First-principles data

compound & symmetry & method & result \\
\hline
Cl$_{6}$SnSrTl$_{2}$ & R3 & r²SCAN+rVV10 & electron effective mass in the ab plane 3.1 mₑ; electron effective mass along [001] 0.69 mₑ \\
BaCl$_{5}$Mn & Cc & r²SCAN+U+rVV10 & effective mass of electrons along the crystallographic b axis 1.6 mₑ \\
Mg6Sn2Ge & Immm & r²SCAN & a-axis electron effective mass 0.16 mₑ; effective mass of electrons along the crystallographic b axis 0.42 mₑ; electron effective mass along [001] 0.50 mₑ \\
BK$_{2}$O$_{3}$ & P6$_{3}$/mmc & r²SCAN & electron effective mass in the ab plane 5.8 mₑ; electron effective mass along [001] 22 mₑ \\